Simulation summary

tetragonal VNbO₄ (P-4m2, no. 115) | DFT-PBEsol | net magnetic moment 0.33 μB per atom
Sr2Mn2O5 (P4/mmm), started as Cmmm | DFT (LDA) (remark: not the ground state) | net magnetic moment 0.77 μB per atom
cubic nickel(II) oxide | DFT (LDA) (remark: not the ground state) | net magnetic moment 0.00 μB per atom
tetragonal CoNiO₂ (P4/mmm, no. 123) | DFT-PBEsol (remark: not the ground state) | net magnetic moment 0.85 μB per atom
orthorhombic FeGeSi (Cmmm, no. 65), biaxially strained by -1% in the (001) plane | DFT-PBEsol | net magnetic moment 0.33 μB per atom
rhombohedral PtCo₃SnS₂ (R-3m, no. 166) | DFT-PBEsol | net magnetic moment 0.38 μB per atom
tetragonal MgMnSe₂ (P-4m2, no. 115) | r²SCAN+rVV10 | net magnetic moment 0.00 μB per atom
tetragonal Eu₃In₂O₅F₂ (I4/mmm, no. 139), using the Ba₃In₂O₅F₂ cell parameters | DFT (r2SCAN) | net magnetic moment 1.73 μB per atom
hexagonal VReSe₄ (P-6m2, no. 187) | PBE+D3(BJ) | net magnetic moment 0.15 μB per atom
VCuBr2F (P2/m), at 5 GPa | DFT-PBEsol | net magnetic moment 0.60 μB per atom
LiMnSeTe (Cm), +3% uniaxial strain along [100] | DFT-PBE | net magnetic moment 0.00 μB per atom
orthorhombic GdPtAl (Pnma, no. 62) | PBE+U | net magnetic moment 2.42 μB per atom
monoclinic Li₂VO₂ (C2/m, no. 12) | rSCAN | net magnetic moment 0.00 μB per atom
CoMn (P-3m1) | DFT-PBEsol (remark: doubtful) | net magnetic moment 0.00 μB per atom
tetragonal MnFe₂Ni₃ (P4/mmm, no. 123), biaxially strained by +0.8% in the (001) plane | DFT (LDA) | net magnetic moment 0.94 μB per atom
VPtS2Se2 (P-3m1) | revTPSS | net magnetic moment 0.22 μB per atom
tetragonal EuTa₂O₆ (P4/mmm, no. 123), biaxially strained by -2.4% in the (001) plane | DFT-PBE | net magnetic moment 0.75 μB per atom
CrNbO4 (Cmcm) | DFT (r2SCAN) (remark: not the ground state) | net magnetic moment 0.50 μB per atom
orthorhombic Fe₃CoB₄ (Imm2, no. 44), -0.5% uniaxial deformation along [100] | SCAN | net magnetic moment 0.60 μB per atom
trigonal MnSiSb₂ (P3m1, no. 156), biaxially strained by -1.5% in the (0001) plane | DFT (r2SCAN) | net magnetic moment 0.91 μB per atom
tetragonal Ti₄Ru₅Ni (P4/mmm, no. 123), biaxially strained by -1.5% in the (110) plane | DFT (r2SCAN) | net magnetic moment 0.19 μB per atom
tetragonal MnFeNi₆ (P4/mmm, no. 123) | DFT-PBEsol | net magnetic moment 1.21 μB per atom
cubic ReFe₃N (Pm-3m, no. 221) | optB88-vdW | net magnetic moment 0.94 μB per atom
Ca2ZrRuO6 (P4/mmm) | DFT-PBEsol | net magnetic moment 0.18 μB per atom